Fe2Co2Pt4Ni5 [Cm]; PET-OMat-S (machine-learned potential); VRH shear modulus G: 76.72 GPa; polycrystalline Young's modulus (Hill): 200.8 GPa; Poisson's ratio (Voigt–Reuss–Hill average): 0.309; longitudinal wave velocity of the polycrystalline aggregate: 4.593 km s⁻¹; polycrystalline shear wave velocity: 2.415 km s⁻¹; Debye temperature from elastic constants: 345.0 K
TiCr2AlC2 (chromium titanium aluminium carbide) [P6_3/mmc]; AM05; net magnetization: 0.21 μB/atom
Ti2Rh2Co2ZnAl [Imma]; LDA; density of states within about 0.4 eV of the Fermi energy: 0.590 states/eV per atom
Pb3Be4S3Te4 [R3m]; PET-OMat-S (machine-learned potential) (remark: without LO-TO splitting); highest phonon wavenumber at q = 0 (without LO–TO splitting): 543 1/cm
BeHgZn3Se5 [Imm2]; PET-OMAD-S (machine-learned potential); VRH shear modulus G: 26.89 GPa; polycrystalline Young's modulus (Hill): 70.52 GPa; Poisson's ratio (Voigt–Reuss–Hill average): 0.311; longitudinal wave velocity of the polycrystalline aggregate: 4.063 km s⁻¹; polycrystalline shear wave velocity: 2.126 km s⁻¹; Debye temperature from elastic constants: 251.4 K
Ta2RuCo3 [R-3m]; SCAN; density of states within about 0.2 eV of the Fermi energy: 1.413 states/eV per atom
HgZn4S2Te3 [R3m]; PET-OMAD-S (machine-learned potential); E_f: -0.42 eV atom⁻¹
FeIn2SnO6 [R-3], moments aligned ferromagnetically; PBEsol; net magnetization: 0.42 μB/atom